Calculated properties

crystal & system & theory & remark & length of the shortest tungsten–tungsten bond [Å] & largest bond length d(W–W) [Å] & d(W–F_ads) [Å] & d(W–Cl_ads) [Å] \\
\hline
uncovered (110) face of tungsten & surface W atom (bonded to 10 W, and to F and Cl of the adsorbate; 0.1 Å above the adsorbate-free surface's top heavy atom) beside reacted ClF3 (split into Cl (on W) and 3 × F (on W)), coverage 0.88 per nm² & r2SCAN+rVV10 & other products may be lower & 2.64 & 3.20 & 2.35 & 2.58 \\